Computed values

At the HSE level, Zn on Si's site in Si2N2O [Cmc21] (charge 0, spin 1, about C1 symmetry, nucleus: O with 2 Si at 1.61 to 1.64 Å, 2.66 Å from the atom with the most spin) shows an a_iso(¹⁷O) of -5.13 MHz, a ¹⁷O anisotropic HFCC A_aniso (A∥ = A_iso + 2A_aniso) of -1.85 MHz, a ¹⁷O quadrupole coupling constant of -5.22 MHz, a quadrupolar asymmetry parameter ηQ of 0.17, a spin density integrated over the atom's Voronoi cell of 0.019 electrons and an integrated s spin density inside the atomic PAW sphere of 0.001 electrons.

At the HSE level, interstitial H in monoclinic ZrO2 [P21/c] (charge 0, spin 1/2, about C1 symmetry, nucleus: Zr with 7 O at 2.05 to 2.29 Å, 3.32 Å from the atom with the most spin) (remark: hardly checked against measurements for such a metal; this charge is never the stable one; the orbital term is left out, and may be large; the isotropic part lacks core polarization) shows a Zr-91 spin-dipolar hyperfine constant A_dip (A∥ = A_iso + 2A_dip) of -1.58 MHz.

According to optB88-vdW//rev-vdW-DF2, HCOOH adsorbed on Mo(110) precovered with 8.9 Cl per nm² (1.12 nm² cell) (remark: the same calculation in rev-vdW-DF2 missed its lab check on clean surfaces) has an adsorption energy E_ads (negative = bound) of -0.32 eV.

At the PBE0-D3(BJ) level, the gas-phase reaction GeCl2(OH)2 → GeCl(OH)2 + Cl shows a DH_298 (bond dissociation enthalpy) of 382.4 kJ mol⁻¹ and a reaction entropy at 298 K and 1 bar of 136 J/(mol K).

According to r²SCAN, Sb on W's site in WO3 [P21/c] (remark: this charge state isn't settled) has a net atomic charge of Sb from Bader analysis, defect charge state +2 of 3.16 e, a net atomic charge of Sb from Bader analysis, defect charge state 0 of 3.23 e and a net atomic charge of Sb from Bader analysis, defect charge state -1 of 3.21 e.

According to scalar-relativistic r²SCAN, an isolated system of one neutral xenon atom and one neutral tungsten atom (lowest-energy spin-unrestricted solution found) has an expectation value of the S² operator with the atoms 2.6 Å apart of 12.01, an expectation value of the S² operator with the atoms 2.8 Å apart of 12.01, an expectation value of the S² operator with the atoms 3 Å apart of 12.01 and an expectation value of the S² operator with the atoms 3.25 Å apart of 12.01.

At the rev-vdW-DF2//r²SCAN+rVV10 level, the reaction N-H* + Ti(NMe2)4 → N-Ti(NMe2)3* + HNMe2 (first ligand exchange) on β-Si3N4(0001) with mixed NH2 (6.0 per nm²) and NH (6.0 per nm²) termination (surface cell area 1.50 nm²) (remark: r2SCAN+rVV10 missed its lab check on barriers; includes a rearrangement after desorption) shows an energetic span of the reaction path, desorption included (largest rise from any state to a later one) of 1.23 eV.

According to PBEsol on r²SCAN geometries, the γ-line for a rigid shift of 1/2[1-10] on the (111) plane of AuCu3 [Pm-3m, no. 221] (glide plane in the 2.16 Å interlayer gap) (remark: not checked against measurements) has an unstable SFE with out-of-plane relaxation only of 555 mJ/m² and a GSFE at full slip (normal relaxation only) of 138 mJ/m².

At the r²SCAN on HSE06 geometries level, Fe_i in alpha-quartz silicon(IV) oxide [P3_221, no. 154] (charge +2, spin 2, about C1 symmetry, nucleus: O with 2 Si at 1.64 to 1.68 Å and 1 Fe at 2.31 Å, 2.31 Å from the atom with the most spin) (remark: in a test radical the isotropic part was over 25% off the all-electron value) shows an a_iso(¹⁷O) of -9.78 MHz and a ¹⁷O anisotropic HFCC A_aniso (A∥ = A_iso + 2A_aniso) of -1.81 MHz.

According to DD-PBE0, interstitial hydrogen in amorphous indium gallium zinc oxide (In:Ga:Zn = 4:1:1) (mean of the values at the individual sites) (remark: a learned potential made the glass; not checked against measurements; leaves out levels buried in the valence band, so may be too shallow; some of its traps are shallow in r2SCAN, and may ionise in a larger cell) has a filled Kohn-Sham defect level relative to the conduction band minimum (charge -1, as a hydroxyl beside two trapped electrons) of -1.35 eV.

According to harmonic transition-state theory on RPBE//rev-vdW-DF2, the reaction AlH(CH3)2Cl* + RuCl3* → Al(CH3)2Cl* + RuHCl3* on Al-terminated RuAl(100) (remark: a bond is so stretched that an adsorbate may be little more than its pieces; the barrier may be far too high, as the path may not begin at the reactant's lowest pose) has a log10 of the forward rate constant in site⁻¹ s⁻¹ at 200 °C and unit coverages of 0.5, a log10 of the forward rate constant in site⁻¹ s⁻¹ at 300 °C and unit coverages of 2.4 and a log10 of the forward rate constant in site⁻¹ s⁻¹ at 400 °C and unit coverages of 3.8.

At the r²SCAN ΔSCF on r²SCAN+rVV10 geometries level, an O atom (bonded to H and C, and to Hf of the surface; donating an H bond to O) of intact adsorbed acetylacetone (enol) on hydroxylated monoclinic HfO2(-111), with 2.3 terminal OH and 2.3 bridging OH per nm² (coverage 0.76 per nm²) (remark: not checked against measurements; at best metastable, as a reacted form is lower; a bond of the surface opens) shows a core-level O 1s binding-energy shift (relative to O bonded to H and C in gaseous Hacac) of -1.28 eV, an initial-state part of the O 1s shift (relative to O bonded to H and C in gaseous Hacac) of 0.11 eV and a final-state (screening) part of the O 1s shift (relative to O bonded to H and C in gaseous Hacac) of -1.39 eV.

At the ωB97M-V//ωB97X-D3(BJ) level, the gas-phase dissociation CuCp(PF3)⁺ → Cu(PF3) + Cp⁺ (remark: not checked against measurements) shows a D(0 K) of 4.36 eV.

At the DD-PBE0 on HSE06 geometries level, Au on Si's site in diamond cubic Si [Fd-3m] (charge +1, spin 1, about Cs symmetry, nucleus: Si with 3 Si at 2.33 to 2.38 Å and 1 Au at 2.44 Å, 2.44 Å from the atom with the most spin, mean of 2 alike) (remark: the ground state is unsure) shows a spin density integrated over the atom's Voronoi cell of 0.204 electrons.

At the LC-ωPBE-D3(BJ)/SMD//B3LYP-D4 with no outer waters level, the aqueous equilibrium [Ce(H2O)9]⁴⁺ + C2H4NO2⁻ ⇌ [Ce(C2H5NO2)(OH)(H2O)5]³⁺ + 3 H2O (ligand, in any protonation state: glycinate) (remark: the same calculation in ωB97M-V/SMD missed its lab check; the method's mean absolute error on like measurements is 8.8 log units) shows a lg K for complex formation at 25 °C of 31.2.

At the HSE06 (partly with r²SCAN force constants) + T-matrix and Boltzmann transport level, Zn_i in gallium mononitride (charge state +2, free-carrier scattering neglected, defect concentration 1 × 10²⁰ cm⁻³, T = 300 K, RTA) (remark: the same calculation in r2SCAN missed its lab check on dopants that give free carriers; the defect's scattering is probably a little low) shows a phonon frequency at 50% thermal conductivity accumulation of 1.8 THz and a MFP at the 50% point of the phonon thermal conductivity accumulation function of 1200 nm.

According to rev-vdW-DF2//r²SCAN+rVV10, the reaction OH(surface) + 1/2 Br2(g) → Br(surface) + 1/2 O2(g) + 1/2 H2(g) on OH-covered am-InGaZnO4 in a rearranged geometry, with 6.9 × 10¹⁴ OH/cm² replaced by Br (surface unit cell of 1.16 nm²) (remark: not checked against measurements; a rebuilt layer, which a real surface needn't reach; one patch of a glass that a learned potential made) has a ΔEr averaged over coverage from 0 to this value of 1.47 eV.

According to r²SCAN+rVV10//rev-vdW-DF2, the reaction WOF4* + B* → WOF3* + BF* on W(110) (remark: the same calculation in rev-vdW-DF2 missed its lab check) has an activation energy Ea (reference: reactants adsorbed separately) of 0.87 eV.

According to PBEsol with a finer k-mesh on r²SCAN+rVV10 geometries, a shorted capacitor of polar (Pca21) HfO2 (001) between Si-ended NiSi2(001) electrodes (8 cation planes thick, fluorite-type NiSi2 strained to fit the film, abrupt single-domain model, polarization counted from cubic fluorite) (remark: the same calculation in r2SCAN+rVV10 missed its lab check; the electrode is strained by up to 6.7%; an electrode reconstructed; includes any change in the interface's bonding) has a change in electron Schottky barrier height on polarization reversal (P away from minus toward the electrode) of 0.23 eV.

At the RPBE level, Co on Si's site in TiSi2 [Cmcm] (the 4c Si site whose nearest neighbor is Si at 2.51 Å) (remark: not checked against measurements) shows a relative formation energy of Co (most stable site = 0) under extreme Ti-rich conditions, at which a native defect forms at no energy cost of 0.00 eV, a relative formation energy of Co (most stable site = 0) under extreme Si-rich conditions, at which a native defect forms at no energy cost of 0.67 eV and a formation energy relative to the most stable Co site, at the midpoint of the chemical potential range of 0.00 eV.

According to r²SCAN, an O atom (neighbours Ga at 1.82 Å (which has 3 O), Zn at 1.88 Å (4 O), Zn at 1.94 Å (4 O); 2.67 Å from the defect) at an O vacancy (charge +1; the missing O was bonded to 3 Ga; nearest metals Ga at 1.8 Å, Ga at 2.0 Å, Ga at 2.2 Å, Zn at 2.9 Å and Ga at 2.9 Å) in amorphous 1:4:1 indium-gallium-zinc oxide (remark: not checked against measurements; a learned potential made the glass; it may ionize in a larger cell; this form is never the stable one in HSE06) has a ¹⁷O a_iso of -59.8 MHz, a smallest-magnitude principal value of the ¹⁷O hyperfine tensor of -44.6 MHz, a ¹⁷O hyperfine coupling Ayy (intermediate-magnitude principal value) of -44.7 MHz and a ¹⁷O HFC tensor principal value of greatest magnitude of -90.2 MHz.

According to r²SCAN, an In atom (bonded to 6 O; 3.76 Å from the defect) at an O vacancy holding one H (charge -1; as H on metal; the missing O was bonded to 4 In; nearest metals In at 1.9 Å, In at 2.2 Å, In at 2.3 Å, In at 2.7 Å and Zn at 2.9 Å) in amorphous InZnO_x (In/Zn = 1/2) (remark: not checked against measurements; a learned potential made the glass; it may ionize in a larger cell; metals trap two of the electrons, and in HSE06 such forms are almost never as stable as charge +1; without the cell's charged background, about 0.2 eV higher per unit of positive charge; with the core hole its sign may differ) has an initial-state contribution to the In 1s binding energy shift from the average over In atoms in the defect-free film of -0.01 eV and an initial-state indium 1s core-electron binding energy minus that of the same atom without the defect of 0.04 eV.

According to r²SCAN+rVV10, polar orthorhombic (Pca21) HfO2 with Sn on 3.12% of the cation sites and uncompensated vacancies on 3.12% of the O sites (stress-free, one quasi-random Hf31SnO62 cell, uniform polarization reversal with the polar and spacer layers swapping roles) (remark: not checked against measurements) has an energy difference between the reversed and initial states at fixed dopant positions of 25.1 meV per formula unit and a spontaneous polarization Ps (half the switched charge along c) of 50.0 μC/cm².

At the PBEsol on rescaled r²SCAN geometries level, a free-standing 2.66 nm diameter [110] nanowire of Al [Fm-3m] (99 atoms per repeat) (remark: this method missed its lab check on elements' work functions) shows a Φ of 4.15 eV.